First-principles data

Formula	Space group	Case	Functional	Remark	Result	experimental value
clinopyroxene NaFeGe2O6	-	-	r2SCAN meta-GGA	not the ground state	calculated widest gap near the Fermi level 1.880 eV; calculated gap between filled and empty levels 1.880 eV	-
CdSn4Te5 (cadmium tin telluride)	I4/m	-	HSE06 hybrid DFT	doubtful: it includes the strain energy of another functional's geometry	energy of formation -0.29 eV per atom	-
LiCaCl3	R3c	Y substituting for Ca, 1 in 6	r2SCAN+D3(BJ)-ATM	-	net spin moment of the cell 1 μB; largest spin moment on one atom 0.497 μB	-
Y6Ga2Al	P-62m	neutral Al-on-Y antisite (11-fold site), 27-atom cell, from the pure elements	GGA-PBEsol	-	defect formation energy 0.64 eV	-
PdNiSn4	P21/c	(010) surface, 7.0 Å film	HSE06 hybrid DFT	doubtful: it includes the strain energy of another functional's geometry	surface energy 0.60 J/m²	-
Pb3S2Te	C2/c	(010) facet, 19.5 Å film	BLYP	-	electron affinity 4.00 eV	-
Au8Ga2Sb (gold gallium antimonide)	C2/m	(110) facet, 11.2 Å film	rev-vdW-DF2	-	calculated band gap 0.00 eV	-
AlVO4 (aluminum vanadium oxide)	P2/c	neutral lithium in an interstitial position, 24-atom cell	r2SCAN meta-GGA	-	net spin moment of the cell 1 μB; largest spin moment on one atom 0.518 μB	-
Sn2Si9C	P3m1	neutral silicon vacancy (site 1 of 9), 36-atom cell	DFT-LDA	doubtful: a label or description may not fit the structure that was computed	density of states within about 0.4 eV of the Fermi level 0.149 states/eV per atom	-
baryte (BaSO4)	-	(100) facet, 4.4 Å film	HSE06 hybrid DFT	-	ionization potential 7.75 eV	-
MoTe2 (molybdenum telluride)	P-6m2	-	HSE12s	-	calculated widest gap near the Fermi level 1.175 eV; calculated gap between filled and empty levels 1.175 eV	MoTe2 (2H, P63/mmc): band gap = 1.0 eV (indirect, bulk)
Zr-Au-Sn compound Zr6AuSn2	P31m	neutral gold-on-zirconium antisite defect (13-fold site), 27-atom cell	HSE12s	-	density of states within about 0.4 eV of the Fermi level 0.728 states/eV per atom	-
Pd6In3Sn5	Cm	-	OFR2	-	density of states within about 0.4 eV of the Fermi level 0.373 states/eV per atom	-
Pt2Cu	P3m1	Ag substituting for Pt (site 1 of 4), 1 in 24	GGA-PBEsol	-	substitution energy 0.48 eV	-
Al5P3AsSb	R3m	germanium substituting for phosphorus (site 2 of 3), 1 in 12	SOGGA	doubtful: the moment doesn't fit the electron count, so bands are partly filled on this k-mesh	net spin moment of the cell 0.556 μB; largest spin moment on one atom 0.040 μB	-
Li2PdBr6 (lithium palladium bromide)	P-31m	two-dimensional (2D) nanosheet, 4 layers	rVV10	-	cleavage energy 0.26 J/m²	-
Y-Ga-Al compound YGaAl2	P4/mmm	-	r2SCAN meta-GGA	-	density of states within about 0.4 eV of the Fermi level 0.322 states/eV per atom	-
Li-Ta-Co-Ga compound LiTaCoGa	F-43m	-	DFT-LDA	-	calculated band gap 1.02 eV	-
Mg-Co-Ga compound Mg2Co3Ga	P63/mmc	(10-10) facet, 12.6 Å film	HSE06 hybrid DFT	-	net moment 0.92 μB per atom	-
Ca3Ag2Zn2P4 (calcium silver zinc phosphide)	P-3m1	neutral silver-on-phosphorus antisite defect (3-fold site), 33-atom cell	r2SCAN meta-GGA	-	density of states within about 0.4 eV of the Fermi level 0.231 states/eV per atom	-
AlNbO4 (aluminum niobium oxide)	C2/c	(010) facet, 10.1 Å film	LAK	-	electron affinity 3.85 eV	-
Pb6SSe2Te3	P1	arsenic substituting for tellurium (site 2 of 3), 1 in 6	HSE06 hybrid DFT	doubtful: it includes the strain energy of another functional's geometry	substitution energy 1.38 eV	-
InAlAsSb	P3m1	-	r2SCAN meta-GGA	-	shear modulus (Hill average) 29.81 GPa; Young's modulus (Hill average) 76.06 GPa; elastic constant C11 100.1 GPa; elastic constant C12 39.25 GPa; elastic constant C13 27.60 GPa; elastic constant C33 120.1 GPa	-
Au5SiSb	P4/mmm	neutral interstitial antimony, 28-atom cell	LAK	-	density of states within about 0.4 eV of the Fermi level 0.305 states/eV per atom	-
Ta-Nb-Mo compound TaNb2Mo3	P4/mmm	(101) facet, 9.1 Å film	r2SCAN+SOC	-	density of states within about 0.2 eV of the Fermi level 0.828 states/eV per atom	-
Ir-Rh-Co compound IrRh6Co7	P3m1	copper substituting for cobalt (site 7 of 7), 4.76% Cu	DFT-LDA	-	density of states within about 0.4 eV of the Fermi level 1.348 states/eV per atom; spin polarisation near the Fermi level -4.08 %; net spin moment of the cell 36.33 μB; largest spin moment on one atom 1.655 μB	-
Sr-Pt-Ag compound Sr2Pt5Ag5	Pmmm	lithium substituting for silver (12-fold site), 1 in 10	DFT-LDA	doubtful: it includes the strain energy of another functional's geometry	substitution energy -0.72 eV	-
In3Al2As4Sb	Imm2	(010) facet, 6.4 Å film	HSE06 hybrid DFT	-	surface energy 0.64 J/m²	-
Nb-Pt-Al compound Nb6PtAl	Pm-3	gallium substituting for aluminum, 1 in 4	GAM	-	density of states within about 0.4 eV of the Fermi level 1.220 states/eV per atom	-
Ni11AsSi4	P4/mmm	middle pair	OFR2	doubtful: it includes the strain energy of another functional's geometry	interaction energy of the pair (negative for attraction) 0.217 eV	-
ordered CdSe0.8Te0.2	I-4	(100) facet, 9.7 Å film	r2SCAN meta-GGA	-	electron affinity 4.37 eV	-
Fe-Pt-Cu compound FePtCu2	P4mm	(110) facet, 7.6 Å film	r2SCAN meta-GGA	doubtful: it includes the strain energy of another functional's geometry	surface energy 1.94 J/m²	-